[r2SCAN+rVV10] β-Si3N4(0001) functionalized with 6.0 NH2 and 6.0 NH per square nanometer, reaction NH2* + aniline → NHPh* + NH3 (surface group's replacement), 1.50 nm² supercell: E_HOMO (slab, vs. vacuum, before reaction) = -4.24 eV, E_LUMO − E_vac of the slab before reaction = -0.54 eV, vacuum-referenced highest occupied level of the reacted slab once any volatile product has desorbed = -4.53 eV, energy of the slab's lowest unoccupied state relative to the vacuum level after reaction and removal of any gas-phase product = -0.73 eV
[r2SCAN-D4//ωB97X-D3(BJ)] amidinate-anion loss channel Pt(OH)(Me-amd) + e⁻ → Pt(OH) + Me-amd⁻ for the isolated molecule, Me-amd: N,N'-dimethylacetamidinato (remark: not checked against measurements): thermochemical reaction threshold ΔE(0 K) = 2.26 eV
[HSE06 hybrid DFT] monoclinic hafnium dioxide [P21/c, #14], Y at the Hf position next to an interstitial Cu atom, charge -1, spin 1/2, about C1 symmetry, nucleus: Hf with 7 O at 2.02 to 2.32 Å and 1 Cu at 2.57 Å, 2.57 Å from the atom with the most spin (remark: hardly checked against measurements for such a metal; this charge is never the stable one; the orbital term is left out, and may be large; the isotropic part lacks core polarization): ¹⁷⁷Hf A-tensor eigenvalue of smallest magnitude = 19.0 MHz, principal component of A(¹⁷⁷Hf) with the second-largest magnitude = 23.0 MHz, hafnium-177 hyperfine interaction tensor eigenvalue farthest from zero = 43.6 MHz
[r2SCAN+rVV10] fluorinated wurtzite ZnO(10-10), with 11.9 F per nm², etch step HF(g) → F (on 3 Zn) + H (on 1 O), with the surface's O-Zn parted (HF splitting its H-F bond, starting over Zn and O), 1.34 nm² cell (remark: the surface is metastable, as it has a lower form): HOMO level of the slab before the etch step (E_vac = 0) = -7.96 eV, vacuum-aligned LUMO level of the starting slab = -6.21 eV, Δμz per cell (surface with adsorbed products − initial surface, z pointing out of the surface) = 0.31 e Å